crystal & system & functional & remark & decadic logarithm of the reactive sticking coefficient at 300 °C in the absence of blocking by the layer \\
\hline
dissociation of adsorbed N₂H₄ into NH₂NH* and H* on Ru(0001) bearing 1.3 1,5-cyclooctadiene per nm² & 1.59 nm² cell, cod: 1,5-cyclooctadiene & harmonic transition-state theory on rev-vdW-DF2 & this method missed its lab check on clean surfaces' barriers; any barrier to entering the layer is left out & 0.0 \\
the reaction Ir(C2H4)2(acac)* → Ir(CH3C(O)CC(CH3)O)(C2H4)2* + H* on Ir(111) precovered with 5.0 C2H5 per nm² & 1.61 nm² cell, acac: acetylacetonate & harmonic transition-state theory on optB88-vdW//rev-vdW-DF2 & the same calculation in rev-vdW-DF2 missed its lab check on clean surfaces' barriers; the barrier may be far too high, as the top wasn't joined to the reactant; any barrier to entering the layer is left out; no saddle, as the path falls straight to the products; may be too fast, as any rise to the separated fragments isn't counted & -23.4 \\